Simulation summary

* ZnAgHf, (100) slab, around 8 Å in thickness, indices relative to the ordered structure's axes, outermost Ag exchanged for Pd: DFT (r2SCAN) density of states N(E) averaged over approximately EF ± 0.2 eV 0.671 states/eV per atom
* Au3Co2Ti3 (P-62m), (10-10) facet, thickness t = 5.9 Å: DFT-PBEsol density of states N(E) averaged over approximately EF ± 0.2 eV 1.090 states/eV per atom
* La2Sc2Sb2P (I4/mmm), (100) surface, 7.2 Å film: DFT-PBEsol density of states N(E) averaged over approximately EF ± 0.2 eV 1.225 states/eV per atom
* Ni4Ru (I4/m), (110) facet, thickness t = 4.0 Å: DFT-PBEsol density of states N(E) averaged over approximately EF ± 0.2 eV 2.086 states/eV per atom
* NiBaGe (Cmce), (001) facet, thickness t = 11.6 Å: DFT (r2SCAN) density of states N(E) averaged over approximately EF ± 0.2 eV 0.908 states/eV per atom
* RuMoGe (P-6m2), (11-20) facet, thickness t = 10.5 Å: optPBE-vdW density of states N(E) averaged over approximately EF ± 0.2 eV 0.759 states/eV per atom
* Zr3Hf2N4 (P-3m1), (10-11) facet, thickness t = 5.4 Å: DFT-PBEsol density of states N(E) averaged over approximately EF ± 0.2 eV 0.578 states/eV per atom
* Zr4Al (I4/m), (110) surface, 9.9 Å film: DFT (LDA) density of states N(E) averaged over approximately EF ± 0.2 eV 1.335 states/eV per atom
* Bi5Sn2Sr4 (P2/m), (001) facet, thickness t = 9.9 Å: r2SCAN+SOC density of states N(E) averaged over approximately EF ± 0.2 eV 0.610 states/eV per atom
* NiLa2S (Cmcm), (001) facet, thickness t = 6.2 Å: HISS (remark: doubtful) density of states N(E) averaged over approximately EF ± 0.2 eV 0.339 states/eV per atom
* Ga2AgRhLa (P4/nmm): hybrid DFT (HSE06) density of states N(E) averaged over approximately EF ± 0.2 eV 0.433 states/eV per atom
* Pt5Ta (Cmmm): OFR2 density of states N(E) averaged over approximately EF ± 0.2 eV 0.736 states/eV per atom